Calculated properties

| compound | system | functional | remark | result |
|---|---|---|---|---|
| Ge-doped Pca21 ZrO2, 12.5% of cation sites, with (100)-layered dopants occupying adjacent cation planes in sequence | Zr28Ge4O64 cell at zero stress, coherent polarization reversal along the Pbcm pathway, O ions moving across the cation planes | HSE06 on r2SCAN+rVV10 geometries | - | calculated band gap (at the transition state) 4.64 eV |
| Sr-doped polar orthorhombic ZrO2 (Pca2₁) with Sr on 3.12% of cation sites and charge-compensating vacancies on 1.56% of O sites | (001) thin film, in-plane biaxial strain -1%, one Zr31SrO63 quasirandom supercell, homogeneous ferroelectric switching along the polar/spacer layer-exchange path | HSE06 on r2SCAN+rVV10 geometries | - | calculated band gap (at the transition state) 5.27 eV |
| Ta/N co-substituted tetragonal Hf0.5Zr0.5O2 of space group P42/nmc, with Ta on 6.25% of cation sites and N on 3.12% of anion sites | 0 GPa, Hf15Zr15Ta2O62N2 quasirandom supercell, single configuration | HSE06 | not checked against measurements; the tetragonal cell is distorted, and is tetragonal only on average | calculated band gap (counting any defect levels) 5.33 eV |
| tetragonal (P42/nmc) HfO2 with La on 12.5% of the cation sites, Ti on 6.25% of the cation sites and compensating vacancies on 3.12% of the O sites | stress-free, one quasi-random Hf26La4Ti2O62 cell | HSE06 | not checked against measurements; the tetragonal cell is distorted, and is tetragonal only on average | calculated band gap (counting any defect levels) 4.94 eV |